Simulation summary

r2SCAN+rVV10 predicts that Ba₃TaAs₃O [Pnma] (at a temperature of 300 K) has a frequency below which heat is carried (50%) of 32 cm-1 and a frequency below which heat is carried (90%) of 75 cm-1.